Calculated properties

Compound & Symmetry & System & Theory & Result \\
\hline
Sr2NiO4 & I4/mmm & - & r2SCAN+U & formation energy -2.17 eV/atom \\
rhombohedral intermetallic W₄Cr & R3̄m & double counting: fixed, bands: pbesol, kelvin: 600 & PBEsol+DMFT at 600 K with a fixed double counting & magnetic ions' share of the states at the poorer edge of the gap by DMFT, taken as 0 if there is no gap or a wide band sets it 0.00 % \\